Calculated properties

splitting of CH3CHC(CH)CHCHCH* into CHCHCHCCH* and CH3CH* on the CoSi2(111) surface with silicon as the outermost layer by rev-vdW-DF2 (remark: this method missed its lab check) -> activation barrier from the adsorbed reactant 0.97 eV
reaction Ru(CH2CHCH2)2(cod)* → Ru(CH2CHCH2)(CH2CHCH)(cod)* + H* on Ru(0001), cod: 1,5-cyclooctadiene by RPBE//rev-vdW-DF2 (remark: it probably has a faster way to split; the reactant is unbound in this method, so this means little) -> activation barrier from the adsorbed reactant 0.24 eV
C2H2(ad) → CHC(ad) + H(ad) on Al/Ni-terminated NiAl(110) precovered with 12.8 × 10¹⁴ Al atoms/cm², 0.94 nm² cell by RPBE//rev-vdW-DF2 (remark: the barrier may be too high, as the path starts above the reactants' lowest state) -> activation barrier from the adsorbed reactant 1.60 eV, energy of the transition state relative to the gas-phase reactant 0.21 eV, energy of the transition state less that on the clean surface, both relative to the gas 0.12 eV
CH2C(O)CHCCH(a) → CH2CCHCCH(a) + O(a) on IrAl(110)-Al/Ir by r2SCAN+rVV10//rev-vdW-DF2 (remark: the same calculation in rev-vdW-DF2 missed its lab check) -> activation barrier from the adsorbed reactant 1.48 eV
the reaction Co(PF3)* → Co* + PF3* on Al/Co-terminated CoAl(110) by RPBE//rev-vdW-DF2 (remark: the saddle has no imaginary mode on a rigid slab; an earlier saddle may be higher; the saddle is mainly another motion than the bond's breaking; the top lies below the separated reactants or products) -> activation barrier from the adsorbed reactant -0.13 eV
hydrogen loss from adsorbed CH2CHCCH (CH2CHCCH* → CHCHCCH* + H*) on the Ni/Si-terminated NiSi(010) slab with bulk axes b < a < c by RPBE//rev-vdW-DF2 -> activation barrier from the adsorbed reactant 0.99 eV, energy of the transition state relative to the gas-phase reactant -1.28 eV
the reaction CH3NH* → CH2NH* + H* on Si-terminated NiSi2(111) by r2SCAN+rVV10//rev-vdW-DF2 (remark: the same calculation in rev-vdW-DF2 missed its lab check) -> activation barrier from the adsorbed reactant 1.09 eV
reaction SiCl3N(CH3)2(a) → SiCl2N(CH3)2(a) + Cl(a) on δ-Ni2Si(100), Ni termination, b < a < c axis convention by optB88-vdW//rev-vdW-DF2 (remark: the same calculation in rev-vdW-DF2 missed its lab check) -> activation barrier from the adsorbed reactant 0.37 eV, energy of the transition state relative to the gas-phase reactant -1.14 eV
reaction Mo((CH3)3CN)2(N(CH3)2)2* → Mo(CH3C(CH2)(CH3)N)((CH3)3CN)(N(CH3)2)2* + H* on Mo(110) precovered with 4.6 NH per nm², 1.75 nm² cell by r2SCAN+rVV10//rev-vdW-DF2 (remark: the same calculation in rev-vdW-DF2 missed its lab check on clean surfaces' barriers) -> activation barrier from the adsorbed reactant 0.83 eV, energy of the transition state relative to the gas-phase reactant -3.14 eV, energy of the transition state less that on the clean surface, both relative to the gas 1.34 eV
the reaction Al(N(CH3)2)(acac)* → Al(acac)* + N(CH3)2* on Al-terminated RuAl(100), acac: acetylacetonate by r2SCAN+rVV10//rev-vdW-DF2 (remark: the same calculation in rev-vdW-DF2 missed its lab check) -> activation barrier from the adsorbed reactant 1.70 eV
reaction SiH* → H* + Si* on Si-terminated MnP-type RhSi(011) (axes b < a < c) by RPBE//rev-vdW-DF2 -> activation barrier from the adsorbed reactant 0.40 eV
the reaction TiCl3* → TiCl2* + Cl* on N/Ti-terminated TiN(100) by RPBE//rev-vdW-DF2 -> activation barrier from the adsorbed reactant 0.93 eV
reaction Ir(acac)3* → Ir(CH3C(O)CC(CH3)O)(acac)2* + H* on Ir(111) precovered with 1.9 acac per nm², 1.61 nm² cell, acac: acetylacetonate by r2SCAN+rVV10//rev-vdW-DF2 (remark: the same calculation in rev-vdW-DF2 missed its lab check on clean surfaces' barriers; the barrier may be too high, as the path starts above the reactants' lowest state) -> activation barrier from the adsorbed reactant 0.38 eV
dissociation of adsorbed CH3CC into adsorbed CH2CC and adsorbed H on the Si-terminated (021) surface of C49-TiSi2 (indexed with a < c < b) by optB88-vdW//rev-vdW-DF2 (remark: the same calculation in rev-vdW-DF2 missed its lab check) -> activation barrier from the adsorbed reactant 1.16 eV
dissociation of SiH3F* into SiH2F* and H* on Si-terminated hexagonal MoSi2(10-11) by RPBE//rev-vdW-DF2 (remark: the saddle is mainly another motion than the bond's breaking; the reactant is unbound in this method, so this means little) -> activation barrier from the adsorbed reactant 0.33 eV
surface reaction C2H5_ads → CH3CH_ads + H_ads on single-crystal W(110) by RPBE//rev-vdW-DF2 -> activation barrier from the adsorbed reactant 0.50 eV
Mo(NH)Br3* decomposition to MoNBr3* + H* over Mo/N-terminated β-Mo2N(001) by r2SCAN+rVV10//rev-vdW-DF2 (remark: the same calculation in rev-vdW-DF2 missed its lab check; the program warned about an electronic state) -> activation barrier from the adsorbed reactant 1.02 eV
reaction (MeCp)* → cyclo[C(CH2)CHCHCHCH]* + H* on Rh(211) by rev-vdW-DF2 (remark: this method missed its lab check) -> activation barrier from the adsorbed reactant 0.41 eV
splitting of chemisorbed MoO2Cl into adsorbed MoOCl and an oxygen adatom on Si-terminated Mo5Si3(110) by optB88-vdW//rev-vdW-DF2 (remark: the same calculation in rev-vdW-DF2 missed its lab check; the saddle has no imaginary mode on a rigid slab) -> activation barrier from the adsorbed reactant 0.37 eV
CCHCHC* → CHCHC* + C* on Al-terminated γ-TiAl(110) by r2SCAN+rVV10//rev-vdW-DF2 (remark: the same calculation in rev-vdW-DF2 missed its lab check; the slab's lower magnetic state isn't used) -> activation barrier from the adsorbed reactant 1.54 eV
Sc(CH3)I2* → ScI2* + CH3* on Al/Sc-terminated Al3Sc(111) by RPBE//rev-vdW-DF2 -> activation barrier from the adsorbed reactant 0.62 eV
the reaction cyclo[CH2CH2CHCHCH]* → CpH* + H* on Si-terminated IrSi(011) (axes b < a < c) by rev-vdW-DF2 (remark: this method missed its lab check) -> activation barrier from the adsorbed reactant 1.11 eV
reaction Al(acac)Cl2* → Al(acac)Cl* + Cl* on Al-terminated θ-CuAl2(001), acac: acetylacetonate by r2SCAN+rVV10//rev-vdW-DF2 (remark: the same calculation in rev-vdW-DF2 missed its lab check; an adsorbate has partly split) -> activation barrier from the adsorbed reactant 0.20 eV
the reaction Al(N(CH3)2)F2* → AlF2* + N(CH3)2* on Al/Rh-terminated RhAl(110) by r2SCAN+rVV10//rev-vdW-DF2 (remark: the same calculation in rev-vdW-DF2 missed its lab check) -> activation barrier from the adsorbed reactant 0.78 eV, energy of the transition state relative to the gas-phase reactant -1.93 eV